DFT results

## ordered MoAs0.5P0.5 (Pmn21)
DFT (PBEsol) results
density of states within about 0.2 eV of the Fermi level: 0.535 states/eV per atom

## RuIrSi4 (R-3m), (11-20) surface, 5.7 Å film
DFT (PBEsol) results
density of states within about 0.2 eV of the Fermi level: 0.496 states/eV per atom

## RuPtO4 (Cmmm), (100) surface, 6.4 Å film
DFT (PBE) results
density of states within about 0.2 eV of the Fermi level: 0.606 states/eV per atom
spin polarisation near the Fermi level: 23.91 %
largest spin moment on one atom: 0.623 μB

## MgN2Ta, (110)-oriented film, film thickness ~9 Å, {100}-oriented with respect to the parent cubic axes, Zn in place of the outermost Mg
WC results
density of states within about 0.2 eV of the Fermi level: 0.172 states/eV per atom